Simulation summary

[PET-OMat-S (machine-learned potential)] Co-Ti-Al compound CoTiAl2 (space group P4/mmm): volume = 13.9 Å³ per atom
[DFT (PBE)] SeTeV, nanosheet, +2% uniaxial strain along a shortest lattice vector: electron affinity = 5.03 eV